Formula & Case & Theory & Force pulling the Al back (at 4.08 fs) [eV/Å] & Force pulling the Al back (at 8.41 fs) [eV/Å] & Force pulling the Al back (at 12.19 fs) [eV/Å] & Force pulling the Al back (at 17 fs) [eV/Å] & Force pulling the Al back (at 21.4 fs) [eV/Å] & Force pulling the Al back (at 27.4 fs) [eV/Å] \\
\hline
bare α-Al2O3(0001) & recoil ejection of Al from the surface, kick along the outward normal to the Al atom, which has 6 Al-O bonds to the surface and lies 1.01 Å below the highest atom, 1.37 nm² cell at 0 K, one trajectory after a recoil of 25.2 eV & r2SCAN molecular dynamics & 6.30 & 3.05 & 4.46 & 6.60 & 6.37 & 4.07 \\